| crystal | space group | system | theory | work function [eV] |
|---|---|---|---|---|
| Ti3GaB8 | P6/mmm | (10-11) surface | r2SCAN | 4.33 |